Calculated properties

amorphous In-Ga-Zn oxide (In:Ga:Zn = 4:1:1), In atom (bonded to 5 O; 3.27 Å from the defect) at an O vacancy holding one H (charge +1; as H on metal; the missing O was bonded to 2 In and 1 Ga; nearest metals Ga at 1.7 Å, In at 2.4 Å, In at 2.6 Å, In at 3.3 Å and In at 3.6 Å) by HSE06 on r²SCAN geometries (remark: such values missed their lab check, which had only other elements; a learned potential made the glass) -> C_Q(¹¹⁵In) -196 MHz
a-In-Zn-O (cation ratio In:Zn = 2:1), O atom (bonded to 1 In and 3 Zn; 3.41 Å from the defect) at interstitial H (charge -1; as H on metal; nearest metals Zn at 1.7 Å, In at 1.9 Å, In at 2.7 Å, In at 3.1 Å and In at 3.2 Å) by r²SCAN (remark: not checked against measurements; a learned potential made the glass; usually not the lowest form at this charge; without the cell's charged background, about 0.2 eV higher per unit of positive charge; with the core hole its sign may differ) -> ΔEB(O 1s, initial state) with respect to the pristine-film O average -0.27 eV, O 1s binding energy shift without final-state effects, relative to the same atom in the absence of the defect 0.07 eV
phosphosilicate glass with one P to eight Si (modelled as Si32P4O74), reaction P=O + H2 → P(H)-OH of one molecule with one P=O bond, at one 1.45 Å bond picked for a low transition state, with the attacked P bonded to 4 O, and the double bond's O to 1 P by transition-state theory on r²SCAN+rVV10 (remark: not checked against measurements; the glass is a bond-switching model; other bonds change too; may be several orders of magnitude too high; the highest of 2 saddles; a higher saddle may lie on the way; no tunnelling or back reaction) -> log10 rate coefficient (s⁻¹, molecule already at the bond, 25 °C) -14.2, base-10 logarithm of the per-bond reaction rate in s⁻¹ under equilibrium with the gas phase (p = 1 bar, T = 25 °C) -23.7
trinickel silicide (#221), vacancy-mediated Pt diffusion, substitutional on the Ni site, paired with V_Ni by optB86b-vdW on r²SCAN geometries (remark: not checked against measurements) -> Eb(solute–vacancy), with Eb > 0 for attraction 0.21 eV